Calculated properties

Formula & Symmetry & System & Theory & Remark & Result \\
\hline
Zr3N2 & R-3m & -2.4% uniaxial strain along [1-100] & r2SCAN & - & density of states within about 0.2 eV of the Fermi level 0.384 states/eV per atom; energy relative to the unstrained cell 7.724 meV/atom; uniaxial stress, positive in tension -7.256 GPa \\
tetragonal NbMnRu$_{2}$ & P4/mmm & - & HSE06 & - & energy of formation -0.39 eV/atom \\
cubic Mn$_{3}$Ir & Pm$\bar{3}$m & - & MN12-SX & - & net moment 3.29 μB/atom \\
rhombohedral SrMgCu$_{2}$ & R3m & - & PBEsol & - & calculated band gap 0.00 eV \\
tetragonal LuScZnIn & I4/mmm & - & r2SCAN & - & volume 21.5 Å³/atom \\
rhombohedral cesium hexafluoroaurate(V) (CsAuF$_{6}$) & R$\bar{3}$ & -3% (10$\bar{1}$0) biaxial strain, out-of-plane dimension fixed & GAM & - & mean electronic relative permittivity 2.665; long-wavelength refractive index (mean over directions) 1.633 \\
WRu2Ge & P4/mmm & - & HSE06 & - & bulk modulus 302 GPa \\
Ti8Mo2NiPt & I4/mmm & - & PET-OMat-S (machine-learned potential) & - & volume 15.8 Å³/atom \\
orthorhombic CaBiO$_{2}$I & Cmcm & - & PBEsol & - & bulk modulus 45 GPa \\
InAlS3 & R32 & - & r2SCAN & - & hole mass (harmonic mean over directions) 0.690 m_e \\
ZrNb2N & P4/nmm & - & HSE06 & without LO-TO splitting & top optical phonon 556 cm-1 \\
tetragonal CaCoMnGe$_{2}$ & I$\bar{4}$m2 & +1.5% (001) biaxial strain, out-of-plane dimension fixed & LDA & - & net moment 0.42 μB/atom \\
stannite-type AZTS & - & +1.5% (001) biaxial strain, out-of-plane dimension fixed & HSE06 & - & calculated band gap 1.35 eV \\
triclinic Hf$_{2}$Se$_{4}$Br$_{3}$Cl & P1 & - & HSE06+D3(BJ) & - & volume 25.7 Å³/atom \\
rhombohedral MgMn$_{6}$Se$_{5}$Te$_{2}$ & R3m & - & r2SCAN & not the ground state & net moment 2.14 μB/atom \\
RuPdP & F-43m & - & SOGGA & - & volume 13.9 Å³/atom \\